Simulation summary

compound  case  method  remark  result
hydroxylated wurtzite ZnO(0001), with 5.6 bridging OH per nm²  surface O atom (bonded to H and Zn, and to In of the adsorbate; 0.6 Å above the adsorbate-free surface's top heavy atom) beside the adsorbed product of the step O-In(NMe2)2* + H2O → O-In(NMe2)(OH)* + HNMe2 (earlier: In(NMe2)3 monomer binds at O-H and loses NMe2 as HNMe2), coverage 0.92 per nm²  r²SCAN ΔSCF on r²SCAN+rVV10 geometries  its lab check passed, but had no case like this; the slab has an unscreened polarization field; the product may have lower forms  final-state (screening) contribution to the O 1s binding energy shift from the substrate line 1.21 eV
a-Hf0.5Zr0.5O2/a-SiO2 stack  O atom (bonded to 1 H at 0.96 Å, 1 Si at 1.68 Å and 1 Hf at 2.24 Å; bonded to the added H; 1.6 Å into the amorphous SiO2 from the interface) at interstitial H (charge +1; 2.0 Å into the amorphous SiO2 from the interface) in a stack  PBEsol ΔSCF on HSE06 geometries  atoms' shifts narrowly missed their lab check; one small model of the interface; includes this model's interface dipole  core-hole relaxation contribution to the O 1s chemical shift vs. the defect-free a-Hf0.5Zr0.5O2 interior average 1.73 eV
HfO2 on (001)-oriented Si  O atom (bonded to 3 Hf at 2.06 to 2.14 Å; 1.9 Å from the defect's centre; 6.9 Å into the amorphous HfO2 from the interface) at an O vacancy (charge +2; 6.6 Å into the amorphous HfO2 from the interface) in a stack  PBEsol ΔSCF on HSE06 geometries  atoms' shifts narrowly missed their lab check; one small model of the interface  core-hole relaxation contribution to the O 1s chemical shift vs. the defect-free a-HfO2 interior average -0.04 eV